## Pd2Ni(100) surface (space group I4/mmm, tetragonal), thickness t = 5.4 Å
optB88-vdW results
net moment: 0.53 μB per atom

## BaTaRhO6(11-20) surface (space group P312, trigonal), thickness t = 10.5 Å
DFT (LDA) results
net moment: 0.11 μB per atom